DFT results

crystal	space group	case	method	remark	result
strontium cobalt tantalum oxide (Sr2CoTaO6)	Fm-3m	Co_Ta center	r²SCAN with HSE06 band edges	further charges may be stable	zero phonon line (hole capture at charge -2) 2.12 eV; relaxation energy (hole capture at charge -2) 0.32 eV; mean phonon energy (hole capture at charge -2) 41 meV; lower bound on the Huang Rhys factor (hole capture at charge -2) 7.8; classical barrier to nonradiative capture (hole capture at charge -2) 2.52 eV; emission peak if radiative (hole capture at charge -2) 1.80 eV
intermetallic Mg8Pd (101) surface	I4/mmm	outermost layer 3 Mg, subsurface Mg2Pd	r2SCAN	-	work function 3.52 eV